Calculated properties

α-cristobalite SiO2(101) with 4.9 F per nm², etch step (*O)2SiF2 + ClF3(g) → (*O)SiF3 + *OClF2 (ClF3 breaking the Si-O back bond; once the site has reacted with 1 HF), 1.63 nm² cell
functional: RPBE//r²SCAN+rVV10
remark: not checked against measurements
reaction energy at the most favourable site found (product relative to separated reactants): 0.29 eV